| crystal | space group | case | theory | remark | result |
|---|---|---|---|---|---|
| orthorhombic Hf6In5Sb | Cmmm, No. 65 | (0 1 0) surface, 13.2 Å thick layer | DFT-PBEsol | - | N(E) within ~0.2 eV of EF 0.697 states/eV per atom |
| tetragonal BaFeP | P4/nmm, No. 129 | (1 0 0) surface, 5.7 Å thick layer | TM | - | WF 2.7 eV |
| trigonal In4GaAlP6 | P3m1, No. 156 | neutral indium vacancy (site 1 of 4), 48-site supercell, all Δμ = 0 relative to the elemental phases | MS-B86bl | doubtful: it includes the strain energy of another functional's geometry | formation energy 3.9 eV |
| FeBiO4 | I41md | (110) surface, 7.3 Å film | DFT-PBEsol | - | valence band maximum below the vacuum level 5.6 eV |
| Ga4Se3Te3 | Cm | neutral Se-on-Te antisite (site 2 of 3), 30-atom cell, from the pure elements | DFT-HSE06 | doubtful: it includes the strain energy of another functional's geometry | formation energy -0.4 eV |
| tetragonal Cr8Co | I4/mmm, No. 139 | (1 1 0) surface, 11.9 Å thick layer | DFT-r2SCAN | doubtful | magnetic moment 0.2 μB per atom |
| tetragonal Ti5Ir3 | P4/mmm, No. 123 | - | DFT-r2SCAN | - | length of lattice vector a 3.070 Å; c lattice constant 12.85 Å |
| monoclinic In5P2As3 | C2, No. 5 | (1 0 0) surface, 19.0 Å thick layer | HISS | - | electron affinity 3.6 eV |